Computed values

- 3C-SiC (F-43m) with O on 3.12% of the Si sites (1.5×10²¹ cm⁻³), periodic array of neutral dopants, at the undoped r2SCAN lattice, site symmetry mm2, no spin-orbit coupling: HSE06 on r2SCAN geometries (remark: not checked against measurements) shift on doping of the lowest level into which the valence band edge splits (majority spin) -0.128 eV, spectral weight of the lowest level into which the valence band edge splits (majority spin) 31 %, shift on doping of the second-lowest level into which the valence band edge splits (majority spin) 0.015 eV, spectral weight of the second-lowest level into which the valence band edge splits (majority spin) 57 %